Computed values

The reaction O-[C5H10F3Si]* + Hf(NMe2)4 → O-Hf(NMe2)3* + [C5H10F3Si]NMe2 (Hf(NMe2)4 = tetrakis(dimethylamido)hafnium) at a full inhibitor layer of (dimethylamino)dimethyl(3,3,3-trifluoropropyl)silane (bound by SiMe2(C2H4CF3)(NMe2) + H* → SiC5H10F3* + C2H7N; 1.7 per nm²), less one molecule per cell, on amorphous HfO2 surface bearing 6.7 OH groups per nm² (simulation cell cross-section 1.19 nm²) was studied in r2SCAN+rVV10 (remark: not checked against measurements; one patch of a glass that a learned potential made), where its reaction energy from the separated reactants to the adsorbed products equals -1.36 eV.